Simulation summary

1. Ca3Ag2Zn2P4 (calcium silver zinc phosphide) in P-3m1: PBEsol V/N 19.6 A^3/atom
2. SrCa2O3 (strontium calcium oxide) in P-3m1: v2-sregTM orientationally averaged effective hole mass (harmonic average) 0.861 mₑ
3. BaPbSe2 (barium lead selenide) in R-3m: RS-DDH computed bandgap energy 2.25 eV
4. ordered BaAu2Al0.5Ga0.5Ge in C222: HSE06 computed bandgap energy 0.00 eV
5. Ti-Nb compound TiNb3 in P4/mmm: PBEsol (remark: without LO-TO splitting) ω_max(Γ) 227 cm⁻¹
6. LiHBrI in Pm: PBEsol electron band mass 0.34 mₑ
7. Ga4Sb3As in Cm: r2SCAN density of states N(E) averaged over approximately EF ± 0.4 eV 0.033 states/eV per atom, highest zone-center phonon frequency of the computed cell 236.1 cm⁻¹, excess enthalpy over a mechanical mixture of P63mc GaAs and P63mc GaSb 26.64 meV atom⁻¹
8. MgTiO3 (magnesium titanium oxide) in R32: mBJ (remark: doubtful) electron band mass 2.38 mₑ
9. Ta-Cr compound Ta4Cr3 in P6/mmm, uniaxial strain ε = +2.4% along [0001]: PBEsol density of states N(E) averaged over approximately EF ± 0.2 eV 0.786 states/eV per atom, E_strain 8.606 meV atom⁻¹, longitudinal stress in uniaxial tension (+) or compression (−) 7.616 GPa
10. Hf2Co in P-3m1, on the lattice of Hf2Ru: optB88-vdW density of states N(E) averaged over approximately EF ± 0.2 eV 1.499 states/eV per atom
11. BiZnMgK3O6 in C2: PBEsol (remark: doubtful) orientationally averaged effective hole mass (harmonic average) 2.610 mₑ
12. BaPbF6 (barium lead fluoride) in R-3m: HLE16 computed min. direct gap 3.606 eV
13. Cs2CaTe2 in Ibam: PET-OMat-S (machine-learned potential) V/N 51.6 A^3/atom
14. ordered Cd0.8Zn0.2S0.8Te0.2 in I-4m2: AM05+U computed bandgap energy 0.44 eV
15. Y-Lu-Co compound Y3LuCo4 in Cm, at 2.5 GPa: r2SCAN V/N 19.1 A^3/atom
16. InB3N3P in R3m: LDA (remark: doubtful) electron band mass 0.49 mₑ